{"formula": "amorphous InGaZnO4", "case": "O atom (bonded to 3 In and 1 Ga; 3.76 Å from the defect) at an O vacancy (charge 0; the missing O was bonded to 3 In and 1 Ga; nearest metals Ga at 1.8 Å, In at 2.0 Å, In at 2.3 Å, In at 2.6 Å and Ga at 3.6 Å)", "xc": "r2SCAN", "remark": "not checked against measurements; a learned potential made the glass; it may ionize in a larger cell; with the core hole its sign may differ", "initial-state O 1s binding-energy shift (relative to its element's mean in the defect-free film) [eV]": 0.33, "initial-state O 1s binding-energy shift (relative to the same atom without the defect) [eV]": -0.04}
{"formula": "Ge", "sg": "Fd-3m", "case": "substitutional Ga on the Ge site at the 30° Shockley partial dislocation, Burgers vector 1/6⟨112⟩, line along ⟨110⟩, glide plane (111), core structure: glide set, with its core atoms paired along the line, one defect per 16.1 Å of line", "xc": "HSE06 on r²SCAN geometries", "remark": "the same calculation in r2SCAN missed its lab check in Si; an electronic state is unsure", "binding energy to the dislocation (positive if they attract, charge -1) [eV]": 0.19}
{"formula": "methylated amorphous SiO2 (a model of SiOCH), with 2.8 Si-CH3 and 1.4 OH per nm²", "case": "reaction O-H* + Ru(EtCp)2 → O-Ru(EtCp)* + EtCpH (Ru(EtCp)2 = bis(ethylcyclopentadienyl)ruthenium) at a full inhibitor layer of benzoic acid (bound by PhCOOH + OH* → C7H5O2* + H2O; 0.7 per nm²), 1.45 nm² cell", "xc": "r²SCAN+rVV10", "remark": "an unconfirmed saddle; one patch of a glass that a learned potential made; the slab may have a lower form", "reacting H-C distance at the transition state [Å]": 1.36, "reacting Ru-O distance at the transition state [Å]": 2.17, "reacting O-H distance at the transition state [Å]": 1.26, "reacting Ru-C distance at the transition state (shortest of 5) [Å]": 2.16, "reacting Ru-C distance at the transition state (longest of 5) [Å]": 2.97}
{"formula": "subsurface interstitial O under the Ru/Si-terminated CsCl-type RuSi(110) surface", "case": "1.4 O atoms/nm², most stable site 2.15 to 4.3 Å deep", "xc": "r²SCAN+rVV10 on rescaled rev-vdW-DF2 geometries", "remark": "the same calculation in rev-vdW-DF2 missed its lab check on pure metals", "absorption energy (O taken from gaseous H2O minus H2, negative if exothermic) [eV]": 3.72, "energy relative to O on the surface [eV]": 3.99}
{"formula": "reaction Mo((CH3)3CN)2Cl2* → Mo(CH3C(CH2)(CH3)N)((CH3)3CN)Cl2* + H* on Mo(110)", "xc": "harmonic transition-state theory on r²SCAN+rVV10//rev-vdW-DF2", "remark": "the same calculation in rev-vdW-DF2 missed its lab check on barriers; it probably has a faster way to split", "log10 of the forward rate constant in s⁻¹ (200 °C)": 6.7, "log10 of the forward rate constant in s⁻¹ (300 °C)": 7.8, "log10 of the forward rate constant in s⁻¹ (400 °C)": 8.5, "log10 of the backward rate constant in s⁻¹ (300 °C, per site at unit coverages)": -0.4, "log10 of the reaction probability per collision from the gas (300 °C)": 0.0}
{"formula": "surface step CH2CHCH2O* + O* → CH2CHCHO* + OH* on the (111) face of copper", "xc": "rev-vdW-DF2", "remark": "this method missed its lab check", "activation barrier from the separately adsorbed reactants [eV]": 0.75}
{"formula": "monoclinic (P21/c) ZrO2 with La on 12.5% of the cation sites, Ce on 6.25% of the cation sites and compensating vacancies on 3.12% of the O sites", "case": "stress-free, one quasi-random Zr26La4Ce2O62 cell", "xc": "LDA", "remark": "not checked against measurements", "shortest edge of the pseudocubic cell [Å]": 5.183, "middle edge of the pseudocubic cell [Å]": 5.240, "longest edge of the pseudocubic cell [Å]": 5.308}
{"formula": "the reaction Zr(N(CH3)2)(Cp)* → Zr(Cp)* + N(CH3)2* on Si-terminated ZrSi2(021) (axes c < a < b)", "xc": "r²SCAN+rVV10//rev-vdW-DF2", "remark": "the same calculation in rev-vdW-DF2 missed its lab check", "activation barrier from the adsorbed reactant [eV]": 0.28}
{"formula": "gas-phase dissociative ionization e⁻ + GaMe2 → GaMe⁺ + CH3 + 2 e⁻", "xc": "CCSD(T)//ωB97X-D3(BJ)", "remark": "not checked against measurements", "thermochemical threshold energy at 0 K [eV]": 9.24}
{"formula": "the gas-phase reaction InCl2(NC4H8) → InCl2 + NC4H8", "case": "NC4H8: pyrrolidino", "xc": "a collision-limit estimate on CCSD(T)//PBE0-D3(BJ)", "remark": "not checked against measurements", "log10 of an upper bound on the high-pressure rate constant in s⁻¹ (200 °C)": -6.4, "log10 of an upper bound on the high-pressure rate constant in s⁻¹ (300 °C)": -1.9, "log10 of an upper bound on the high-pressure rate constant in s⁻¹ (400 °C)": 1.4}
{"formula": "Si", "case": "substitutional Fe (Fe_Si), charge +1, spin 3/2, about Cs symmetry", "xc": "DD-PBE0 on HSE06 geometries", "remark": "not fully relaxed; may be spin-contaminated; not a gapped ground state in this method; sensitive to the k-mesh", "net spin on all the Fe atoms [electrons]": 2.62, "net spin on all the Si atoms [electrons]": 0.38}
{"formula": "non-crystalline In2O3", "case": "In atom (bonded to 6 O; 3.75 Å from the defect) at an O vacancy (charge 0; the missing O was bonded to 3 In; nearest metals In at 1.5 Å, In at 2.0 Å, In at 2.3 Å, In at 3.4 Å and In at 3.6 Å)", "xc": "LAK on r²SCAN geometries", "remark": "such values missed their lab check, which had only other elements; a learned potential made the glass; it may ionize in a larger cell", "quadrupole coupling C_Q of ¹¹⁵In [MHz]": 319}
{"formula": "O-site N dopant in amorphous InGaZnO (In/Ga/Zn = 4/1/1)", "case": "at an O site originally bonded to Ga at 1.85 Å, Ga at 1.87 Å, In at 2.13 Å", "xc": "HSE06", "remark": "a learned potential made the glass; not checked against measurements, and a related check on crystals missed; a single hole may be bound too weakly; one site in one model", "effective correlation energy U [eV]": 0.79}
{"formula": "NiCp2 adsorbed on Ni/Si-terminated NiSi(111)", "xc": "RPBE//rev-vdW-DF2", "remark": "the same calculation in rev-vdW-DF2 missed its lab check", "adsorption energy (negative if bound) [eV]": -0.67, "formation energy (against Ni(s), CH4(g) and H2(g)) [eV]": 13.28}
{"formula": "a-Si3N4 with 4.3 NH2/nm² and 4.3 NH/nm²", "case": "Cl atom (bonded to Si; accepting an H bond from N) of intact adsorbed SiH2Cl2, coverage 0.86 per nm²", "xc": "HSE06 ΔSCF on r²SCAN+rVV10 geometries", "remark": "its lab check passed, but had no case like this; one small patch, and a learned potential made the glass; the surface is metastable, as it has a lower form", "core-level Cl 2p3/2 binding energy (from the vacuum level of the adsorbate-free surface, calibrated to one measured line) [eV]": 202.48}
{"formula": "gaseous AlMe2Cl⁺", "case": "doublet, cation of: chlorodimethylaluminium (DMAC)", "xc": "ωB97X-D3(BJ)", "shortest Al-C distance (center to ligand) [Å]": 1.928, "longest Al-C distance (center to ligand) [Å]": 2.218, "Al-Cl distance [Å]": 2.031, "C-Al-C angle [degrees]": 105, "smallest C-Al-Cl angle [degrees]": 108, "largest C-Al-Cl angle [degrees]": 146}